Calculations on a nanosheet of monoclinic ordered Sr<sub>0.5</sub>Ca<sub>0.5</sub>I<sub>2</sub> (space group P2/m, monoclinic) (number of layers: 2) with r²SCAN+D3(BJ) yield a reciprocal of the direction-averaged inverse hole effective mass of 3.060 mₑ.
Calculations on a neutral Au interstitial in Y3Pt2Au3 (space group P31m) (24-atom cell) with r²SCAN yield a max. displacement of host atoms of 0.363 Å.
With r²SCAN, we obtain for rhombohedral VFe<sub>4</sub>AlSi<sub>2</sub> (space group R-3m, rhombohedral) a unit-cell parameter a of 3.922 Å and a lattice constant c of 19.25 Å.
Calculations on the (010) face of monoclinic ScAlO<sub>3</sub> (scandium orthoaluminate) (space group P2<sub>1</sub>/m, monoclinic) (8.1 Å thick film) with r²SCAN+rVV10 yield a conduction band minimum below the vacuum level of 1.57 eV.
Calculations on the (010) face of orthorhombic GdSi (gadolinium monosilicide) (space group Pnma, orthorhombic) (5.8 Å thick film) with HSE (remark: doubtful: it includes the strain energy of another functional's geometry) yield a specific surface energy of 1.14 J/m^2.
Calculations on the (010) monoclinic BiAs<sub>3</sub>Se<sub>6</sub> surface (space group P2<sub>1</sub>/m, monoclinic) (3.8 Å thick film) with HISS+SOC yield an ionization potential of 6.05 eV.
Calculations on a (110) slab of Mn<sub>4</sub>FePtNi<sub>4</sub> (with a thickness of about 9 Å, orientation given in the ordered crystal's own axes) with HISS yield an E<sub>vac</sub> − E<sub>F</sub> of 3.73 eV.
Calculations on the H<sub>i</sub><sup>0</sup> defect in hexagonal SrPtSb (space group P-6m2, hexagonal) (vs. pure elements, 24 atoms/cell) with DFT-LDA (remark: doubtful: it includes the strain energy of another functional's geometry) yield a formation enthalpy of -0.40 eV.
With r²SCAN, we obtain for BaSr3Cu2 (space group C2/m) an average volume per atom of 40.5 Å³/atom.
With HSE, we obtain for the (0001) hexagonal Ag<sub>3</sub>In surface (space group P6<sub>3</sub>/mmc, hexagonal) (9.5 Å thick film) a near-Fermi-level density of states (DOS, window half-width ≈ 0.2 eV) of 0.303 states/eV per atom.
With r²SCAN, we obtain for monoclinic Rb<sub>3</sub>LuSc<sub>2</sub>Po<sub>6</sub> (space group C2/m, monoclinic) (remark: doubtful) a m<sub>e</sub>* of 0.64 mₑ.
Calculations on the (0001) hexagonal TbH<sub>3</sub>O<sub>3</sub> surface (8.8 Å thick film) with r²SCAN yield a net spin moment of 0.86 μ_B/atom.
With GGA-PBEsol, we obtain for the V<sub>Au</sub><sup>0</sup> defect (site 1 of 4) in tetragonal Mg<sub>2</sub>Au<sub>9</sub>Zn (space group P4/mmm, tetragonal) (vs. pure elements, 24 atoms/cell) a formation enthalpy of 0.50 eV.
Calculations on hexagonal Ta<sub>4</sub>AuC<sub>3</sub> (space group P6<sub>3</sub>/mmc, hexagonal) with r²SCAN yield a unit-cell parameter a of 3.139 Å and a lattice constant c of 24.23 Å.
With r²SCAN+rVV10, we obtain for tetragonal Pb<sub>6</sub>SnSe<sub>2</sub>Te<sub>5</sub> (space group I4mm, tetragonal) a theoretical widest band gap in the vicinity of the Fermi level of 0.577 eV and a theoretical HOMO-LUMO energy gap ΔE<sub>HL</sub> of 0.577 eV.
With GGA-PBEsol, we obtain for rhombohedral ordered Rb<sub>0.8</sub>K<sub>0.2</sub>H (space group R-3m, rhombohedral) a min. optical phonon freq. at Γ (imag. as negative) of 33.88 1/cm.
Calculations on orthorhombic ZnInPO (space group Pmc2<sub>1</sub>, orthorhombic) with SCAN+rVV10 yield a near-Fermi-level density of states (DOS, window half-width ≈ 0.4 eV) of 0.080 states/eV per atom.
With GGA-PBEsol, we obtain for the (100) orthorhombic CaZn<sub>2</sub>GaAl surface (space group Imm2, orthorhombic) (10.2 Å thick film) a specific surface energy of 1.15 J/m^2.
Calculations on the (001) orthorhombic Sc<sub>3</sub>As<sub>2</sub>S surface (space group Immm, orthorhombic) (11.3 Å thick film) with mBEEF yield a near-Fermi-level density of states (DOS, window half-width ≈ 0.2 eV) of 0.454 states/eV per atom.
Calculations on the Gd<sub>Ti</sub> defect in β-Ti<sub>3</sub>Au (space group Pm-3n, cubic) (1 out of 24) with GGA-PBEsol yield a near-Fermi-level density of states (DOS, window half-width ≈ 0.4 eV) of 1.139 states/eV per atom, a spin polarization near the Fermi level of -0.91 %, a total magnetization of the cell of 7.218 Bohr magnetons and a maximum local spin moment of 6.844 Bohr magnetons.
With PET-OMat-S (machine-learned potential), we obtain for the Ti<sub>V</sub> defect in tetragonal V<sub>2</sub>Ru<sub>3</sub> (space group I4/mmm, tetragonal) (1 out of 10) an energy of substitution of -0.68 eV.
With GGA-PBEsol, we obtain for the Zn<sub>Cu</sub> defect in monoclinic CoAg<sub>2</sub>Cu (space group Cm, monoclinic) (1 out of 9) a near-Fermi-level density of states (DOS, window half-width ≈ 0.4 eV) of 0.724 states/eV per atom, a spin polarization near the Fermi level of -58.35 %, a total magnetization of the cell of 14.54 Bohr magnetons and a maximum local spin moment of 1.736 Bohr magnetons.
Calculations on the Pd<sub>Au</sub> defect in rhombohedral La<sub>6</sub>Ir<sub>2</sub>CoAu (space group R3, rhombohedral) (1 out of 4) with r²SCAN yield an energy of substitution of -0.01 eV.
With GGA-PBEsol, we obtain for the (101) tetragonal HfTi<sub>2</sub>Al<sub>4</sub> surface (space group I4/mmm, tetragonal) (4.1 Å thick film) a specific surface energy of 1.91 J/m^2.